- W₅NbCN₅ (No. 6): DFT-HSE06 calculated VBM–CBM gap 0.00 eV
- FeHfP (No. 62): DFT-HSE06 calculated VBM–CBM gap 0.00 eV
- (110)-oriented Ni₄Pt surface (No. 87), thickness t = 4.0 Å: DFT (LDA) calculated VBM–CBM gap 0.00 eV
- Pt4SeS5Te2 (P1): HSE06+D3(BJ) calculated VBM–CBM gap 0.00 eV
- Na2Te2AsPO10 (P1): DFT-HSE06 calculated VBM–CBM gap 4.94 eV
- TlKCl₂ (No. 225): WC calculated VBM–CBM gap 3.66 eV
- (112̄0)-oriented YCaSeS surface (No. 160), thickness t = 9.9 Å: DFT-r2SCAN calculated VBM–CBM gap 0.00 eV
- BaLaAu4, (11-20) film, about 7 Å thick (on the ordered crystal's own axes), with Ag for the outermost Au: AM05 calculated VBM–CBM gap 0.00 eV